DFT results

- B2 ZrZn: DFT-PBE bulk modulus B_0 108 GPa
- NbRe (Pm-3m): DFT-PBE bulk modulus B_0 266 GPa
- Tl2ZnTe4 (I-42d): r2SCAN+rVV10 bulk modulus B_0 21 GPa
- YNiCuSi2 (I-4m2): DFT-r2SCAN bulk modulus B_0 137 GPa